revPBE run on PdAgSn8 [C222] (remark: without LO-TO splitting) finished: highest optical phonon frequency at Γ = 141 cm^-1
PBE+D4 run on Ga2AlPAs2 [No. 44] finished: calculated band gap = 1.11 eV